Calculated properties

crystal & space group & case & method & remark & result & measured \\
\hline
Fe₅Rh₄Cu & P4/m, No. 83 & - & MACE-MPA-0 (machine-learned potential) & - & formation energy 0.01 eV/atom & - \\
V₅CN₄ & R3̄m, No. 166 & - & r2SCAN meta-GGA & - & volume 8.7 Å³/atom & - \\
Rb6SbPTe8 & Amm2 & - & r2SCAN meta-GGA & - & volume 43.2 Å³/atom & - \\
PdSi & P2₁3, No. 198 & - & DFT-LDA & - & density of states within about 0.2 eV of the Fermi level 0.316 states/eV per atom & - \\
W4CoNi & R-3m & at 9 GPa & GGA-PBEsol & - & change in volume -3.422 % & - \\
SnSi4C5 & Cm & - & PET-OMAD-S (machine-learned potential) & - & formation energy -0.01 eV/atom & - \\
CdHgZn₂S₄ & P3m1, No. 156 & +1.2% biaxial strain in the (0001) plane & GGA-PBE & - & calculated band gap 0.71 eV & - \\
In2GaAlO6 & Cm & - & DFT-LDA & doubtful & hole mass (harmonic mean over directions) 3.735 m_e & - \\
Ba3BPO3 & P63/mmc & +2% biaxial strain in the (0001) plane & HSE06@PBE & - & calculated smallest direct gap 2.430 eV & - \\
Li2ZrN2 & P-3m1 & +1.5% uniaxial strain along [11-20] & PW91 & - & calculated band gap 1.78 eV & - \\
GaAlAsSb & Pmm2, No. 25 & - & r2SCAN meta-GGA & - & bulk modulus 63 GPa & - \\
AuAg₉In₂ & Cmmm, No. 65 & -1.6% uniaxial strain along [100] & r2SCAN meta-GGA & - & volume 17.9 Å³/atom & - \\
Li₂PbSn & P4/mmm, No. 123 & +1.5% uniaxial strain along [110] & MACE-MPA-0 (machine-learned potential) & - & lowest optical phonon at the zone centre (negative if imaginary) -27.36 cm⁻¹ & - \\
Fe₂Pt₃Ni₃ & P4mm, No. 99 & +1% uniaxial strain along [001] & revTPSS & - & calculated band gap 0.00 eV & - \\
α-Al & - & - & GGA-PBE & - & bulk modulus 82 GPa & bulk modulus 75.2 GPa \\
Ge3SiO8 & R-3 & +1.6% uniaxial strain along [1-100] & GW (G0W0 from PBE) & - & calculated smallest direct gap 2.942 eV & - \\